Calculated properties

crystal & symmetry & functional & remark & result \\
\hline
TaIn$_3$S$_4$ & I$\bar{4}$3m & EV93 & doubtful & directional harmonic mean hole mass ⟨1/m$_h$*⟩⁻¹ 3.196 m_e \\
BiSbV$_2$O$_8$ & P2 & PBEsol+U & - & directional harmonic mean hole mass ⟨1/m$_h$*⟩⁻¹ 1.354 m_e; mixing enthalpy with respect to C2 BiVO$_4$ and C2 SbVO$_4$ 6.404 meV per atom \\
Al5N3O3 & Pmm2 & HSE06 hybrid DFT & doubtful & directional harmonic mean hole mass ⟨1/m$_h$*⟩⁻¹ 2.427 m_e \\
Zn2SnSiO6 & R3 & MGGAC & - & directional harmonic mean hole mass ⟨1/m$_h$*⟩⁻¹ 2.433 m_e \\
RhMgKH$_6$ & F$\bar{4}$3m & r2SCAN+SOC & doubtful & directional harmonic mean hole mass ⟨1/m$_h$*⟩⁻¹ 2.376 m_e \\
cadmium metastannate & R$\bar{3}$c & r2SCAN+rVV10 & - & directional harmonic mean hole mass ⟨1/m$_h$*⟩⁻¹ 2.099 m_e; structural energy difference relative to the R$\bar{3}$ form 15.59 meV per atom \\
BaHCl$_2$ & P2/m & r2SCAN meta-GGA & doubtful & directional harmonic mean hole mass ⟨1/m$_h$*⟩⁻¹ 1.398 m_e \\
CuNCO & P2$_1$/m & rev-vdW-DF2 & - & directional harmonic mean hole mass ⟨1/m$_h$*⟩⁻¹ 1.679 m_e; Hill-averaged shear modulus G$_H$ 6.29 GPa; isotropic Young's modulus in the Voigt–Reuss–Hill (VRH) scheme 16.38 GPa; Poisson's ratio (Hill) 0.302 \\
CdAgCsSe$_2$ & Cmme & r2SCAN+D3(BJ)-ATM & - & directional harmonic mean hole mass ⟨1/m$_h$*⟩⁻¹ 0.853 m_e \\
LiNa$_2$AsSe$_4$ & I$\bar{4}$ & DFT (PBEsol) & - & directional harmonic mean hole mass ⟨1/m$_h$*⟩⁻¹ 0.896 m_e \\
C$_2$INO & P$\bar{1}$ & rVV10 & doubtful & directional harmonic mean hole mass ⟨1/m$_h$*⟩⁻¹ 2.044 m_e \\
PbB$_2$SeS$_3$ & C2 & SCAN & - & directional harmonic mean hole mass ⟨1/m$_h$*⟩⁻¹ 0.505 m_e \\
Cu$_2$NaKSe$_2$ & P$\bar{3}$m1 & r2SCAN+D4 & - & directional harmonic mean hole mass ⟨1/m$_h$*⟩⁻¹ 0.196 m_e \\
Sn$_3$AlC$_3$N & Pm & TASK & - & directional harmonic mean hole mass ⟨1/m$_h$*⟩⁻¹ 0.365 m_e \\
Cs$_5$F$_4$I & C2/m & r2SCAN+D4 & doubtful & directional harmonic mean hole mass ⟨1/m$_h$*⟩⁻¹ 1.393 m_e \\
HgRbCsTe & F$\bar{4}$3m & r2SCAN meta-GGA & - & directional harmonic mean hole mass ⟨1/m$_h$*⟩⁻¹ 0.980 m_e; median photon energy of the optical transitions 3.369 eV \\
ZnHgSTe & I2$_1$2$_1$2$_1$ & WC & doubtful: the gap is so narrow that the bands may be inverted & directional harmonic mean hole mass ⟨1/m$_h$*⟩⁻¹ 0.071 m_e \\
LiMg2NTe & P4/mmm & r2SCAN meta-GGA & - & directional harmonic mean hole mass ⟨1/m$_h$*⟩⁻¹ 0.407 m_e \\
half-Heusler IrTaGe & - & DFT (PBEsol) & - & directional harmonic mean hole mass ⟨1/m$_h$*⟩⁻¹ 0.652 m_e; Hill-averaged shear modulus G$_H$ 81.26 GPa; isotropic Young's modulus in the Voigt–Reuss–Hill (VRH) scheme 216.7 GPa; elastic modulus C$_{11}$ 295.1 GPa; elastic modulus C$_{12}$ 177.9 GPa \\
ZnPb$_5$Se$_2$Te$_4$ & P3m1 & DFT (PBEsol) & - & directional harmonic mean hole mass ⟨1/m$_h$*⟩⁻¹ 0.573 m_e \\
Sn$_2$CdI$_6$ & C2/m & r2SCAN+SOC & - & directional harmonic mean hole mass ⟨1/m$_h$*⟩⁻¹ 0.688 m_e \\
K$_2$NaBr$_3$ & I4/mmm & DFT (PBEsol) & - & directional harmonic mean hole mass ⟨1/m$_h$*⟩⁻¹ 1.315 m_e; Hill-averaged shear modulus G$_H$ 8.89 GPa; isotropic Young's modulus in the Voigt–Reuss–Hill (VRH) scheme 22.63 GPa; elastic modulus C$_{11}$ 27.39 GPa; elastic modulus C$_{12}$ 16.30 GPa \\
KGaSnS4 & I-4 & rev-vdW-DF2 & doubtful & directional harmonic mean hole mass ⟨1/m$_h$*⟩⁻¹ 2.481 m_e \\
OsSrRb$_2$O$_6$ & Fm$\bar{3}$m & MN15-L & doubtful & directional harmonic mean hole mass ⟨1/m$_h$*⟩⁻¹ 2.845 m_e \\